Simulation summary

- HfRuSb (F-43m), neutral Sb-on-Ru antisite, 24-atom cell, from the pure elements: r²SCAN formation energy 0.7 eV
- CrFeCo₂ (P4/mmm), neutral Co-site vacancy, 32-atom host supercell, chemical potentials taken from the elemental phases: r²SCAN (remark: doubtful: the run may have ended in a false, metastable or unconverged electronic or spin state) formation energy 6.1 eV
- CsKS(100) surface (P4/nmm), 7.6-Å-thick slab: r²SCAN theoretical VBM–CBM gap 2.0 eV
- YbAu₂Si₂(100) surface (I4/mmm), 10.6-Å-thick slab: r²SCAN specific surface energy 1.1 J m⁻²
- RuAgO3 (Pmmm), neutral O vacancy (4-fold site), 30-atom cell, from the pure elements: PBEsol formation energy 2.5 eV
- NiAs-type PtSn (P63/mmc), Si substituting for Sn, 1 in 24: r²SCAN a 4.126 Å, c 5.461 Å, ⟨dNN⟩ (dopant site, 6-fold coordination) 2.533 Å, relative change in volume per atom -0.884 %
- orthorhombic SrSnO₃ (Pnma), Sn-site In, 25% In-doped: r²SCAN a 5.771 Å, length of lattice vector b 8.144 Å, c 5.762 Å, ⟨dNN⟩ (dopant site, 6-fold coordination) 2.136 Å, relative change in volume per atom 2.141 %
- Cu₂SiTe₃ (Cm): r²SCAN V/N 26 Å³/atom
- In₃AlSb₄(112̄0) surface (P3m1), 9.1-Å-thick slab: PET-OMAD-S (machine-learned potential) specific surface energy 0.4 J m⁻²
- Sc₃C₂Sb (P6₃/mmc), neutral antisite Sb on the Sc sublattice (3-fold site), calculated in a cell of 36 atoms: r²SCAN average DOS within approximately ±0.4 eV of the Fermi level 0.380 states/eV per atom
- CrS₂ (R3m), two-dimensional (2D) nanosheet, 2 layers thick: rMGGAC orientationally averaged effective hole mass (harmonic average) 2.277 m_0
- Ni₄Cu₃(100) surface (I4/mmm), 4.9-Å-thick slab: PBEsol average DOS within approximately ±0.2 eV of the Fermi level 1.345 states/eV per atom, spin polarization near the Fermi level -73.60 %, largest atomic spin magnetic moment 0.678 Bohr magnetons